rock salt AlN with Be on 8.33% of the cation sites and Si on 8.33% of the cation sites, stress-free, one quasi-random Al40Be4Si4N48 cell by r²SCAN+rVV10 → effective coordination of N atoms 5.8, average bond distance of N to its bonded neighbors 1.990 Å
layered h-Al₀.₇₅Sc₀.₂₅N (constrained flat) doped with 8.33 cat.% Ti and with C on 8.33% of the anion sites, fully relaxed Al₃₂Sc₁₂Ti₄C₄N₄₄ supercell, one special quasi-random structure by r²SCAN+rVV10 → effective coordination of N atoms 4.5, average bond distance of N to its bonded neighbors 2.007 Å, effective coordination of C atoms 4.8, average bond distance of C to its bonded neighbors 2.022 Å
layered hexagonal (held flat) AlN with Mg on 25% of the cation sites and Zr on 25% of the cation sites, with the dopants confined to every second basal plane, relaxed lattice, Al₂₄Mg₁₂Zr₁₂N₄₈ simulation cell by r²SCAN+rVV10 → effective coordination of N atoms 4.5, average bond distance of N to its bonded neighbors 2.052 Å
Mg-Zr co-doped h-BN-like AlN (8.33% Mg, 8.33% Zr of cation sites), constrained to be planar, +1% biaxial strain relative to the wurtzite phase's (0001) plane, one Al₄₀Mg₄Zr₄N₄₈ SQS cell by r²SCAN+rVV10 → effective coordination of N atoms 3.7, average bond distance of N to its bonded neighbors 1.880 Å
Ca-Hf co-doped h-BN-like GaN (8.33% Ca, 8.33% Hf of cation sites), constrained to be planar, -2% biaxial strain relative to the wurtzite phase's (0001) plane, one Ga₄₀Ca₄Hf₄N₄₈ SQS cell by r²SCAN+rVV10 → effective coordination of N atoms 3.0, average bond distance of N to its bonded neighbors 1.861 Å
rock salt Al0.75Sc0.25N with Hf on 4.17% of the cation sites and C on 4.17% of the anion sites, stress-free, one quasi-random Al34Sc12Hf2C2N46 cell by r²SCAN+rVV10 → effective coordination of N atoms 5.8, average bond distance of N to its bonded neighbors 2.090 Å, effective coordination of C atoms 5.8, average bond distance of C to its bonded neighbors 2.111 Å
cubic zinc-blende GaN with 8.33% of the cations substituted by Li and 16.7% by Hf, fully relaxed Ga₃₆Hf₈Li₄N₄₈ supercell, one special quasi-random structure by r²SCAN+rVV10 → effective coordination of N atoms 3.9, average bond distance of N to its bonded neighbors 1.973 Å
layered hexagonal (held flat) AlN with Zn on 16.7% of the cation sites and Zr on 16.7% of the cation sites, clamped to the wurtzite phase's (0001) plane at +2% biaxial strain, one quasi-random Al32Zn8Zr8N48 cell by r²SCAN+rVV10 → effective coordination of N atoms 3.7, average bond distance of N to its bonded neighbors 1.926 Å